Computed values

O2 adsorbed on TiN(111) with F occupying all sites of the next N layer, non-dissociative adsorption, θ = 1.08 nm⁻²
functional: vdW-DF2
remark: an idealized termination; a bond of the surface opens
shortest interfacial O-Ti bond, adsorbate O to substrate Ti: 2.06 angstrom